Simulation summary

Calculations on intermetallic Y$_2$CuAg$_3$ [#99] with r²SCAN yield an absorption of a small sphere in water (400 to 700 nm) of 19 μm²/μm³ and an absorption of a small sphere in water (700 to 1350 nm) of 7.3 μm²/μm³.